DFT results

r2SCAN+rVV10 gives Ba4 In2 S5 Te2 (#127) a bulk modulus of 39 GPa.
r²SCAN gives the α-Zn3V2O8 (130) surface an ionization potential (IP) of 7.93 eV.
r²SCAN gives Cr1 Ge1 O2 (#166) a crystal density of 5.56 g/cm³, an energy above the convex hull of competing phases of 149 meV/atom, a cohesion energy of 4.98 eV atom⁻¹ and a total DOS at the Fermi energy of 0.10 per eV per atom.
r²SCAN predicts that WC-type RuB has a shear modulus G of 193 GPa and a Young's modulus E of 483 GPa.
the study of a defect in DD-RSH-CAM (with r2SCAN's lattice and size correction) predicts that Ag replacing Cd in Cd1 Mg1 P4 Si2 (#82) has a DD-RSH-CAM donor ionization energy of 2.04 eV, an acceptor charge transition level (CTL) of the defect above EV in DD-RSH-CAM of 0.71 eV and a min(ET − EV, EC − ET) for the deepest defect level in DD-RSH-CAM of 0.71 eV.
r²SCAN predicts that Li2 Mg1 O13 Si5 V1 (#2) (remark: the magnetic order is undecided) has a largest atomic magnetic moment of 2.21 Bohr magnetons, a saturation magnetisation μ_0M_s of 0.00 T and an energy by which FM order is favored over the best competing order of -0.3 meV per magnetic atom.
r²SCAN predicts that CaBi2Nb2O9 (Cmc21) has a formation energy from the elements of -2.51 eV atom⁻¹.
r²SCAN predicts that Pd1 Sc1 Zn1 (#63) has a formation energy from the elements of -0.74 eV atom⁻¹.
r2SCAN0 gives Ba7 Ca1 O16 Sr8 (#166) a magnetization M of 0.00 μB per atom.
the study of a defect (r2SCAN, against HSE06's band edges) gives Ag replacing Al in Al2 Cu2 S1 Se3 (#5) a ΔHf of the defect at EF = E_VBM + Eg/2 in its most favorable growth limit of 0.56 eV.
In experiments on InSb (F-43m), the bulk modulus is 46.9 GPa (298 K, from single-crystal elastic constants). r2SCAN+rVV10 predicts that NaCl-type InSb has a bulk modulus of 59 GPa.
HSE06+D3 gives Bi2 O6 Te1 (#64) a computed smallest direct band-gap energy Eg,dir of 3.10 eV, a computed fundamental gap including spin–orbit effects of 3.02 eV, a crystal density of 9.13 g/cm³ and an energy above the convex hull of competing phases of 10 meV/atom.
an optimally tuned hybrid (PBE-based, with a spin-orbit correction) gives Al4 Cd1 O7 (#15) a computed difference between the minimum direct gap and the fundamental gap with the optimally tuned hybrid functional of 0.00 eV.
r2SCAN+rVV10 predicts that O6 Ti1 Zr2 (#60) has a volume of 10.8 Å^3/atom.
r2SCAN+rVV10 predicts that LaC2IO6 (C2/c) has a self-trapped hole level depth of 1.49 eV and an EST(h⁺) of 0.617 eV.
r²SCAN gives N40 Pb1 Si29 (#6) a computed band gap of 3.16 eV.